Simulation summary

crystal & space group & system & functional & remark & energy of formation [eV] \\
\hline
Li$_2$PtAl & F$\bar{4}$3m & neutral Li-on-Al antisite ($\mathrm{Li_{Al}}$), 64-atom supercell, elemental reference states & mBEEF & doubtful: it includes the strain energy of another functional's geometry & 1.12 \\